First-principles data

Formula; Symmetry; Theory; Bulk modulus [GPa]
Rh₂TiSn; I4/mmm; GGA-PBEsol; 207
Cs2ZnTe2; P42/mcm; r2SCAN+rVV10; 16
EuBe3O4; P-62c; r²SCAN; 150
Li₃Ti₅Ir₃Pt₂Sn₅; I-4m2; r2SCAN+rVV10; 158
TaPd2; I4/mmm; DFT-LDA; 249
RaCl₂; Pnma; r2SCAN+rVV10; 34
La2CoZnB; P4/nmm; r2SCAN+rVV10; 48
Sr₂Ir₃O₈; C2/m; r2SCAN+rVV10; 133
ScRhZrRuTe₂; R3m; GGA-PBEsol; 135
Na₂PtCuAl₄Ge₂; I4/mmm; r²SCAN; 59
NaCuO₂; C2/m; r2SCAN+U+rVV10; 77
BeGa2O4; Cc; r²SCAN; 147
BiCuO₃; R3c; r2SCAN+U; 125
YCu₄O₈; P-1; r²SCAN; 79
Ni(BF₄)F; Pnma; r2SCAN+U+rVV10; 29
ZrTiC2; R-3m; r²SCAN; 242